First-principles data

MnPt5 in Cmmm by DFT (r2SCAN) (remark: without LO-TO splitting) => highest phonon wavenumber at q = 0 (without LO–TO splitting) 216 1/cm
Sc2Ga3AlN6 in Cmmm by PET-OMAD-S (machine-learned potential) (remark: without LO-TO splitting) => highest phonon wavenumber at q = 0 (without LO–TO splitting) 723 1/cm
Heusler FeCo₂Ge in Fm-3m by DFT (r2SCAN) (remark: without LO-TO splitting) => highest phonon wavenumber at q = 0 (without LO–TO splitting) 252 1/cm
CsRbK2I4 in P2/m by PET-OMat-S+D3(BJ) (machine-learned potential) (remark: without LO-TO splitting) => highest phonon wavenumber at q = 0 (without LO–TO splitting) 116 1/cm
orthorhombic MgY₂Rh₂ in Immm by DFT (r2SCAN) (remark: without LO-TO splitting) => highest phonon wavenumber at q = 0 (without LO–TO splitting) 314 1/cm
rhombohedral Al₃B₂As₅ in R3m, ε_biax = +2.4% in the (10-10) plane by PET-OMat-S (machine-learned potential) (remark: without LO-TO splitting) => highest phonon wavenumber at q = 0 (without LO–TO splitting) 628 1/cm
orthorhombic Mo₅Pt in Cmmm by DFT (PBEsol) (remark: without LO-TO splitting) => highest phonon wavenumber at q = 0 (without LO–TO splitting) 242 1/cm
tetragonal HfIrCuSn in I-4m2 by PET-OMAD-S (machine-learned potential) (remark: without LO-TO splitting) => highest phonon wavenumber at q = 0 (without LO–TO splitting) 162 1/cm
monoclinic TeSe₃O₁₂ in P2, under +3% shear between [001] and [010] by DFT (r2SCAN) (remark: without LO-TO splitting) => highest phonon wavenumber at q = 0 (without LO–TO splitting) 780 1/cm
Heusler MnCo2Si in Fm-3m by MACE-MPA-0 (machine-learned potential) (remark: without LO-TO splitting) => highest phonon wavenumber at q = 0 (without LO–TO splitting) 315 1/cm
trigonal YTlSnI₆ in P312 by DFT (r2SCAN) (remark: without LO-TO splitting) => highest phonon wavenumber at q = 0 (without LO–TO splitting) 159 1/cm
tetragonal Al₂B₃N₅ in I-4m2, at p = 2 GPa by DFT (r2SCAN) (remark: without LO-TO splitting) => highest phonon wavenumber at q = 0 (without LO–TO splitting) 1150 1/cm
trigonal Ti₃C₂N in P-3m1, under uniaxial strain of +2.4% in the [1-100] direction, other dimensions fixed by GFN1-xTB (tight binding) (remark: without LO-TO splitting) => highest phonon wavenumber at q = 0 (without LO–TO splitting) 540 1/cm
tetragonal PdIn₃Zn₄ in P4/mmm by hybrid DFT (HSE06) (remark: without LO-TO splitting) => highest phonon wavenumber at q = 0 (without LO–TO splitting) 170 1/cm
hexagonal CaZnOS in P6₃mc, +0.75% [11-20] uniaxial strain by DFT (PBEsol) (remark: without LO-TO splitting) => highest phonon wavenumber at q = 0 (without LO–TO splitting) 604 1/cm
A15 Mo₃Si, at the lattice parameters of Ti₃Si by DFT (r2SCAN) (remark: without LO-TO splitting) => highest phonon wavenumber at q = 0 (without LO–TO splitting) 298 1/cm
trigonal MgBeZn₄Se₆ in P3m1 by PET-OMat-S (machine-learned potential) (remark: without LO-TO splitting) => highest phonon wavenumber at q = 0 (without LO–TO splitting) 515 1/cm
trigonal ZrSn₂S₅Se in P3m1, ε_biax = -1.6% in the (0001) plane by rVV10 (remark: without LO-TO splitting) => highest phonon wavenumber at q = 0 (without LO–TO splitting) 337 1/cm
In7P4As2Sb in R3m by DFT (PBEsol) (remark: without LO-TO splitting) => highest phonon wavenumber at q = 0 (without LO–TO splitting) 318 1/cm
monoclinic Sn₃Ge₃Se₂Te₄ in Cm by rVV10 (remark: doubtful: the cell's symmetry or starting geometry may have kept it from a lower structure; without LO-TO splitting) => highest phonon wavenumber at q = 0 (without LO–TO splitting) 161 1/cm
trigonal NbTi₅C₆ in P-3m1 by PET-OMat-S (machine-learned potential) (remark: without LO-TO splitting) => highest phonon wavenumber at q = 0 (without LO–TO splitting) 699 1/cm
K2TlVSe4 in I-42m, at 1.5 GPa by DFT (PBEsol) (remark: without LO-TO splitting) => highest phonon wavenumber at q = 0 (without LO–TO splitting) 377 1/cm
Nb11Ni in Immm by DFT (PBEsol) (remark: without LO-TO splitting) => highest phonon wavenumber at q = 0 (without LO–TO splitting) 240 1/cm
orthorhombic BeCd₃Se₂Te₂ in Cmm2 by DFT (PBEsol) (remark: without LO-TO splitting) => highest phonon wavenumber at q = 0 (without LO–TO splitting) 421 1/cm
tetragonal ordered Ti₀.₅Zr₀.₅MoSi in I4mm by DFT (r2SCAN) (remark: without LO-TO splitting) => highest phonon wavenumber at q = 0 (without LO–TO splitting) 391 1/cm
monoclinic SnSi₆C in Pm, ε_biax = -2.25% in the (100) plane by GFN1-xTB (tight binding) (remark: without LO-TO splitting) => highest phonon wavenumber at q = 0 (without LO–TO splitting) 629 1/cm
monoclinic Li₅InO₄ in P2/m by DFT (PBEsol) (remark: without LO-TO splitting) => highest phonon wavenumber at q = 0 (without LO–TO splitting) 613 1/cm
rhombohedral ordered Ga₀.₆Al₀.₄As₀.₈Sb₀.₂ in R3m, at the lattice parameters of Ga₃Al₂P₄Sb by DFT (PBEsol) (remark: without LO-TO splitting) => highest phonon wavenumber at q = 0 (without LO–TO splitting) 400 1/cm
orthorhombic Sr₃Fe₂O₅ in Immm, at p = 4 GPa by DFT (r2SCAN) (remark: without LO-TO splitting) => highest phonon wavenumber at q = 0 (without LO–TO splitting) 549 1/cm
AlB4N5 in Imm2, +2% biaxial strain in the (001) plane by DFT (r2SCAN) (remark: without LO-TO splitting) => highest phonon wavenumber at q = 0 (without LO–TO splitting) 1140 1/cm
trigonal TiMo₃C₂P₂ in P3m1 by DFT (PBEsol) (remark: without LO-TO splitting) => highest phonon wavenumber at q = 0 (without LO–TO splitting) 636 1/cm
Fe3Al in Fm-3m by MEAM (force field) (remark: without LO-TO splitting) => highest phonon wavenumber at q = 0 (without LO–TO splitting) 339 1/cm